Calculated properties

formula; symmetry; case; theory; remark; result
WS2; P-6m2, #187; self-trapped electron; r2SCAN+rVV10; no self-trapped carrier was found; energy gain of the trapped state over the delocalized state 0.00 eV
Sn2Mg4Ba(110) slab; P42/mnm, #136; terminated by a half-occupied layer of Mg, with Mg2Sn beneath and, on the other side, terminated by a half-occupied layer of Mg, with Ba2Sn2 beneath; r2SCAN; -; "mean surface excess energy per unit area 0.70 J m-2; mean surface stress (fxx + fyy)/2 (tension positive) 0.3 N/m"
CrFeO2F2; Pmm2, #25; -; r2SCAN+U+rVV10; -; closest interlayer contact distance 2.79 Å
PtPd3S4(121) slab; P42/m, #84; S-terminated, with S and Pt beneath, from the bulk band edges; HSE06; -; electron affinity (EA) 5.29 eV
SnAuNd(21-30) slab; P63/mmc, #194; terminated by a half-occupied layer of Nd, with AuSn beneath; r2SCAN; -; tensile surface stress τ averaged over in-plane directions 1.1 N/m
BiI3; P-31m; Sn on Bi's site; HSE06; -; "(+1/0) charge transition level above the VBM 1.03 eV; (+1/0) charge transition level below the CBM 1.85 eV; (0/-1) charge transition level above the VBM 1.20 eV; (0/-1) charge transition level below the CBM 1.68 eV"
SmBO3; P-1, #2; native O interstitial, defect formation energy minimized over growth conditions; r2SCAN with HSE06 band edges; further charges may be stable; formation energy (EF = Eg/2) 0.11 eV
WCuO3F2; P21/m, #11; -; r2SCAN; -; spin-orbit-corrected cohesive energy E_coh 5.23 eV per atom